Task: estimate the r²SCAN result for a neutral gallium vacancy in YGa₂ (space group P6/mmm) (24-atom cell, Y-rich) (remark: doubtful: it includes the strain energy of another functional's geometry).
Answer: formation energy 0.68 eV

Task: estimate the GGA-PBE result for a neutral lithium vacancy in orthorhombic LiTiPO₅ (32-atom cell, from the pure elements) (remark: doubtful: it includes the strain energy of another functional's geometry).
Answer: formation energy 5.19 eV

Task: estimate the AM05 result for a neutral Ge vacancy (next to 1 C) in Ge3C (space group R3m) (28-atom cell, Ge-rich) (remark: doubtful: it includes the strain energy of another functional's geometry).
Answer: formation energy 0.35 eV

Task: estimate the r²SCAN result for a neutral interstitial oxygen atom in IrRhPt₆ (space group P6̄m2) (24-atom cell, from the pure elements) (remark: doubtful: the cells may differ in a second way, such as a distortion that only some of them made, so their differences needn't come from the stated change).
Answer: formation energy 1.10 eV

Q: What does r²SCAN give for a neutral aluminum vacancy (site 2 of 7) in Al₇AsSb₆ (space group R3m) (42-atom cell, from the pure elements)?
A: The formation energy is 3.53 eV.

Q: What does GGA-PBEsol give for the neutral oxygen self-interstitial in zinc oxide (space group F4̄3m) (32-atom cell, O-rich)?
A: The formation energy is 1.83 eV.

Task: estimate the MACE-MPA-0 (machine-learned potential) result for a neutral W-on-Te antisite in a sheet of WSeTe (under +1.2% of biaxial strain in its plane, 36-atom cell, from the pure elements).
Answer: formation energy 2.79 eV

Task: estimate the PBE+D3(BJ) result for a neutral Al interstitial in Al5BP6 (space group Cm) (36-atom cell, from the pure elements) (remark: doubtful: it includes the strain energy of another functional's geometry).
Answer: formation energy 1.38 eV

Task: estimate the GGA-PBEsol result for a neutral boron vacancy in CaB₃C₃ (space group R3m) (28-atom cell, from the pure elements).
Answer: formation energy 1.13 eV

Q: What does DFT-LDA give for a neutral antimony antisite on the tellurium site (next to 3 Sb and 3 Sn) in SnBiSbTe₄ (space group R3m) (28-atom cell, from the pure elements) (remark: doubtful: it includes the strain energy of another functional's geometry)?
A: The formation energy is 0.84 eV.

Task: estimate the r²SCAN result for a neutral hafnium vacancy in ordered Hf₀.₅Zr₀.₅N (space group P3̄m1) (32-atom cell, from the pure elements).
Answer: formation energy 4.04 eV

Task: estimate the WC result for a neutral O vacancy (next to 2 Zr) in Ba2ZrTiO6 (space group P4mm) (30-atom cell, from the pure elements) (remark: doubtful: it includes the strain energy of another functional's geometry).
Answer: formation energy 6.88 eV

Q: What does PBE+D3(BJ) give for a neutral H interstitial in rutile MgF2 (space group P42/mnm) (24-atom cell, F-rich)?
A: The formation energy is 2.79 eV.

Q: What does GGA-PBEsol give for a neutral Ca vacancy (next to 6 Ge) in CaGaGe (space group P63/mmc) (36-atom cell, from the pure elements)?
A: The formation energy is 2.61 eV.

Q: What does GGA-PBE give for a neutral silicon vacancy (site 1 of 4) in GeSi₂N₄ (space group Pm) (28-atom cell, from the pure elements) (remark: doubtful: it includes the strain energy of another functional's geometry)?
A: The formation energy is 11.19 eV.

Task: estimate the DFT-LDA result for a neutral interstitial lithium atom in Sn₂GeSiO₈ (space group C2) (24-atom cell, from the pure elements) (remark: doubtful: it includes the strain energy of another functional's geometry).
Answer: formation energy -2.40 eV

Task: estimate the PET-OMat-S+D3(BJ) (machine-learned potential) result for a neutral S vacancy (site 2 of 4) in WMoS2Se2 (space group P3m1) (36-atom cell, from the pure elements).
Answer: formation energy 3.46 eV

Q: What does PET-OMat-S (machine-learned potential) give for a neutral phosphorus vacancy (8-fold site) in Cu₄TiP₂As₂ (space group P4/mmm) (36-atom cell, from the pure elements)?
A: The formation energy is 0.71 eV.

Q: What does r²SCAN give for a neutral tin vacancy (site 2 of 2) in CuSn₃O₄ (space group Pmm2) (32-atom cell, from the pure elements) (remark: doubtful: it includes the strain energy of another functional's geometry)?
A: The formation energy is 2.39 eV.

Task: estimate the SevenNet-0+D3(BJ) (machine-learned potential) result for a neutral bismuth antisite on the gallium site (site 1 of 2) in LaBiGa₂O₆ (space group R3) (30-atom cell, from the pure elements).
Answer: formation energy 3.39 eV

Task: estimate the PBE+D3(BJ) result for a neutral selenium vacancy (site 1 of 2) in In₄TeSe₂S (space group P3m1) (32-atom cell, from the pure elements).
Answer: formation energy 2.45 eV

Task: estimate the PET-OMAD-S (machine-learned potential) result for a neutral Te vacancy (next to 3 Sb) in ScGe2SbTe5 (space group P3m1) (36-atom cell, from the pure elements) (remark: doubtful: it includes the strain energy of another functional's geometry).
Answer: formation energy 1.39 eV

Q: What does GGA-PBEsol give for a neutral nitrogen vacancy (site 1 of 8) in Sn₃GeSi₂N₈ (space group Pm) (28-atom cell, from the pure elements) (remark: doubtful)?
A: The formation energy is 4.03 eV.

Q: What does MACE-MPA-0 (machine-learned potential) give for a neutral Cu vacancy (next to 8 Cu and 4 Ga) in Cu6PtGa (space group P4/mmm) (32-atom cell, from the pure elements)?
A: The formation energy is 0.62 eV.